Simulation summary

r2SCAN on r2SCAN+rVV10 geometries gives the reaction B-C + HBr → B-Br + H-C of one molecule with one B-C bond in SiBCN glass (H atomic fraction 8%, model stoichiometry Si<sub>28</sub>B<sub>24</sub>N<sub>54</sub>C<sub>8</sub>H<sub>10</sub>) (at one 1.61 Å bond picked for a low transition state and for a low product, with the attacked B bonded to 2 N and 1 C, and the leaving C to 4 B at angles of 109°, 111° and 118° to the bond) (remark: the same calculation in r2SCAN+rVV10 missed its lab check on reaction energies; the glass is a bond-switching model; this glass's gap and easiest reactions may be those of defects) a reaction energy (from the free gas and the empty glass, negative if favourable) of -1.07 eV. binary-encounter-Bethe (BEB) theory on Hartree-Fock orbitals with an ωB97M-V threshold gives gaseous NF2Br (name: bromodifluoroamine) (remark: this method missed its lab check) a peak total electron-impact ionization cross section of 6.86 Å². PBEsol on r2SCAN+rVV10 geometries predicts that the 8-formula-unit BaTiO<sub>3</sub> perovskite supercell with 3 La substituted for Ba and 3 Al for Ti (one fully relaxed SQS supercell, Cm symmetry, a<sub>pc</sub> ≤ b<sub>pc</sub> ≤ c<sub>pc</sub>) (remark: not checked against measurements) has a mean Born effective charge of Ba along a of 2.92 e, a mean Born effective charge of Ba along b of 2.85 e, a mean Born effective charge of Ba along c of 2.85 e, a mean Born effective charge of La along a of 4.13 e, a mean Born effective charge of La along b of 4.37 e and a mean Born effective charge of La along c of 4.37 e. HISS gives near-interface Hf_Al in an a-HfO<sub>2</sub>/a-Al<sub>2</sub>O<sub>3</sub> stack (distance to interface 1 = 2.1 Å, in a-Al<sub>2</sub>O<sub>3</sub>, O coordination number 5) (remark: one site in one model; shallow levels aren't counted) a stable charge with the Fermi level at the VBM of amorphous HfO2 of 1 e and a stable charge with the Fermi level at the CBM of amorphous HfO2 of 0.00 e. HSE06 + one-dimensional multiphonon theory predicts that Au at a substitutional site (Au<sub>C</sub>) in cubic diamond (C) (M<sub>tot</sub> = 1 μ_B at q = +2, M<sub>tot</sub> = 2 μ_B at q = +1) (remark: the spin is unsure; from an extrapolated curve; other routes probably dominate; such values missed their lab check badly, and real capture can be far faster) has a direct multiphonon capture cross-section at 300 K (hole capture at charge +1) of 1.1e-20 cm², a direct multiphonon capture cross-section at 150 K (hole capture at charge +1) of 1.9e-22 cm², a direct multiphonon capture cross-section at 450 K (hole capture at charge +1) of 1.1e-19 cm², a direct multiphonon capture coefficient at 300 K (hole capture at charge +1) of 1.6e-13 cm³/s and an activation energy of the capture cross-section near 300 K (hole capture at charge +1) of 0.15 eV. DFT (r2SCAN) predicts that an O atom (bonded to 3 In and 1 Zn; 3.49 Å from the defect) at an O vacancy with one H 4.6 Å away (charge -1; as H on metal; the missing O was bonded to 3 In and 1 Zn; the metals nearest to the vacant site are In at 1.7 Å, In at 2.3 Å, In at 2.5 Å, In at 2.5 Å and Zn at 3.5 Å) in amorphous ternary oxide containing indium and zinc in a mole ratio of 1 to 1 (remark: not checked against measurements; a learned potential made the glass; it may ionize in a larger cell; metals trap two of the electrons, and in HSE06 such forms are almost never as stable as charge +1; without the cell's charged background, about 0.2 eV higher per unit of positive charge; with the core hole its sign may differ) has an initial-state O 1s binding-energy shift (relative to its element's mean in the defect-free film) of -0.11 eV and an initial-state O 1s binding-energy shift (relative to the same atom without the defect) of -0.18 eV. PBE0-D3(BJ)/SMD//B3LYP-D4 gives the aqueous reaction H3PO4 + H4O7Si4 (SMILES O[Si]12O[SiH]3O[SiH](O[SiH](O3)O1)O2) → H7O11PSi4 (SMILES O=P(O)(O)O[Si]1(O)O[SiH]2O[SiH](O)O[SiH](O2)O1) (1 molar in pure water, molecules treated as undissociated, explicit solvent omitted) (remark: checked against only a few measurements) a Gibbs energy of reaction at 25 °C of -56.6 kJ/mol. r2SCAN with half a core hole predicts that an O atom (neighbours In at 2.22 Å (which has 6 O), In at 2.22 Å (5 O), In at 2.25 Å (6 O), In at 2.29 Å (5 O); 2.43 Å from the defect) at an O vacancy (charge +2; the missing O was bonded to 3 In; nearest metals In at 2.3 Å, In at 2.4 Å, In at 2.4 Å, In at 3.2 Å and In at 3.5 Å) in amorphous ternary oxide containing indium and zinc in a mole ratio of 5 to 1 (broadened by 1 eV, energy scale aligned to the experimental peak of ZnO) (remark: such values missed their lab check; a learned potential made the glass) has an onset of the O K-edge absorption (where the cross-section reaches 0.25 Mb) of 531.08 eV, a centroid of the O K-edge absorption (over 528 to 548 eV) of 538.22 eV, a peak energy of the O K-edge absorption (1st of 2 peaks) of 533.0 eV and a peak energy of the O K-edge absorption (2nd of 2 peaks) of 540.4 eV. binary-encounter-Bethe (BEB) theory on Hartree-Fock orbitals with an ωB97M-V threshold predicts that gaseous SbCl2Br (name: bromodichloroantimony) (remark: this method missed its lab check) has a peak total electron-impact ionization cross section of 13.8 Å². r2SCAN+rVV10 gives an orthorhombic (Pca2_1) ZrO<sub>2</sub>(001) ferroelectric capacitor with Ti-terminated TiN(111) electrodes at zero bias (8 cation planes thick, rock-salt TiN strained to fit the film, abrupt single-domain model, polarization counted from cubic fluorite, with 1/2 O added and 1/2 H added for each outermost cation at its top interface, polarized away from the top interface) (remark: not checked against measurements; a band edge is near the Fermi level in r2SCAN+rVV10, so carriers may spill into the film) an out-of-plane zero-field polarization of the structure in the film's middle (counted from cubic fluorite) of 47.4 μC/cm² and an electric displacement field in the film's middle of 45.8 μC/cm². LAK on r2SCAN geometries gives an O atom (neighbours Zn at 2.04 Å (which has 5 O), Zn at 2.07 Å (4 O), In at 2.08 Å (5 O), Zn at 2.15 Å (4 O); 2.41 Å from the defect) at an O vacancy (charge +2; the missing O was bonded to 1 In and 3 Zn; nearest metals Zn at 2.2 Å, Zn at 2.2 Å, Zn at 2.3 Å, In at 2.4 Å and Zn at 3.0 Å) in amorphous oxide with a metal composition of In:Ga:Zn = 1:3:6 (remark: such values missed their lab check; a learned potential made the glass; includes a lasting rearrangement of the glass) a quadrupole coupling C_Q of ¹⁷O of -2.14 MHz and a field-gradient asymmetry η of 0.54. G0W0@r2SCAN + r2SCAN+rVV10 relaxation energies gives Ru incorporated on the Ge sublattice (Ru<sub>Ge</sub>) in Ge<sub>4</sub>SeS<sub>3</sub> (P-1, #2) (chemically ordered alloy, 2i site, 3 S neighbors, mean bond length 2.44 Å) (remark: less sure for a partly filled d or f shell; a charge may not be stable; not converged with the cell's size; not checked against measurements) a transition level above valence band (0/-1) of 1.21 eV and a transition level above valence band (-1/-2) of 1.34 eV.